Calculated properties

Cu(cyclo[CCHCHCHCH])(P(CH3)3) adsorbed on Al/Cu-terminated η2-CuAl(001) (axes b < c < a) by r2SCAN+rVV10//rev-vdW-DF2 (remark: the same calculation in rev-vdW-DF2 missed its lab check) → reaction energy to form it from solid copper and gaseous CH4, PH3 and H2 6.34 eV
H_i in the interfacial region of SiO2 on Si(111), 9.0 Å within the Si at interface 2, 2 Si bonding partners in the +1 state and 1 Si in the -1 state, EF = VBM(Si), H2 molecule as reference by HSE06 (remark: one site in one model; not checked against measurements) → formation energy of the defect with charge q = +1 0.85 eV, formation energy of the defect with charge q = 0 1.78 eV, formation energy of the defect with charge q = -1 2.47 eV